Calculated properties

r²SCAN predicts that Nb2Fe3Co (No. 166) has a net moment of 1.56 μB/atom.